DFT results

r2SCAN predicts that LiEuBS3 in Pnma has a m*_DOS (electrons) of 0.86 m_e, a CB effective density of states at 300 K of 2e+19 cm⁻³, an energy of the next same-spin conduction band above the lowest conduction band of 0.11 eV, a separation between the spin-up and spin-down conduction band minima of 0.22 eV, a hole density-of-states effective mass of 37 m_e and an effective density of states at the valence band edge at 300 K of 5.7e+21 cm⁻³.

r2SCAN gives Rb2HgGeO4 in I-4 an in-plane (ab) electron effective mass of 0.44 m_e and a m_e* along c of 0.45 m_e.

r2SCAN predicts that Cs2LiIrBr6 in P-3m1 has a r2SCAN gap without SOC of 1.98 eV.

r2SCAN gives PbMo6Se8 Chevrel phase a mean Bader basin volume V_Bader of Pb of 25.1 Å³, a mean Bader basin volume V_Bader of Mo of 14.2 Å³ and a mean Bader basin volume V_Bader of Se of 26.7 Å³.